| crystal | symmetry | system | functional | remark | result |
|---|---|---|---|---|---|
| ordered Sc0.5Al0.5N | - | (001)-cut slab, slab thickness ca. 8 Å, Miller indices {100} in the underlying cubic lattice, In substitution at the outermost Sc positions | r2SCAN meta-GGA | - | VBM depth below vacuum 3.18 eV |
| tetragonal Pt2PdAu9 | P4/mmm | neutral Au_Pt, 24-atom supercell, elemental reference states | GGA-PBEsol | - | E_form -0.28 eV |
| rhombohedral Mg2CdTeO6 | R3 | neutral V_Mg (site 2 of 2), 40 atoms per supercell | GGA-PBEsol | - | net spin magnetization integrated over the cell 2 μB; maximum spin magnetic moment on a single atom 0.163 μB |
| trigonal CsScCdBr6 | P312 | (11-20) surface plane, d_slab = 7.0 Å | GGA-PBEsol | - | average nearest-neighbor distance 2.645 Å; vertical distance between the film's topmost and bottommost nuclei 6.800 Å; shortest nearest-neighbor distance 2.452 Å |
| hexagonal Sc3RhAl3Si2 | P-62m | - | vdW-DF3-opt2 | - | density of states within about 0.2 eV of the Fermi energy 0.346 states/eV per atom |
| Fe3Co2Pt4Ni | Pmm2 | (110) surface, 4.3 Å film | HSE12s | - | calculated Eg 0.00 eV |
| Na2TiF6 | P-31m | - | GGA-PBEsol | - | ΔHf -3.20 eV atom⁻¹ |
| orthorhombic Ca3Pd2Au | Cmmm | neutral V_Au, 24-atom supercell, elemental reference states | PET-OMat-S (machine-learned potential) | - | E_form 1.42 eV |
| trigonal ordered Hf0.5Ti1.5Al | P-3m1 | Zr_Ti (14-fold site), x_Zr = 11.1% | r2SCAN meta-GGA | - | lattice parameter a 4.626 Å; c-axis lattice parameter 5.709 Å; mean dopant-site bond length (CN = 14) 3.009 Å; relative variation of the volume per atom 2.068 % |
| tetragonal Zr2Si | I4/mcm | Cu_Si, substitution level 1/8 | r2SCAN meta-GGA | - | density of states within about 0.4 eV of the Fermi energy 0.675 states/eV per atom |
| rhombohedral ordered Sn0.5GeSi1.5N4 | R3m | neutral Ge_Si, 28-atom supercell, elemental reference states | mBEEF | doubtful: it includes the strain energy of another functional's geometry | E_form 2.57 eV |
| AuGaS2 | Cc | (010) surface, 8.4 Å film | GW (G0W0 from r2SCAN) | - | calculated Eg 3.31 eV |
| monoclinic La2Se3 | P21/m | (100) surface plane, d_slab = 8.2 Å | GGA-PBEsol | - | electron affinity (EA) 3.86 eV |
| ScVF6 | Fm-3m | neutral Sc-on-V antisite, 32-atom cell | HSE06 hybrid DFT | - | net spin magnetization integrated over the cell 6 μB; maximum spin magnetic moment on a single atom 1.867 μB |
| monoclinic Ti2RhS4 | C2/m | (110) surface plane, d_slab = 9.7 Å | GGA-PBEsol | - | surface energy per unit area 0.90 J m-2 |
| Ti2TaNb3 | P-1 | (010) surface, 5.3 Å film | SOGGA | doubtful: it includes the strain energy of another functional's geometry | surface energy per unit area 2.61 J m-2 |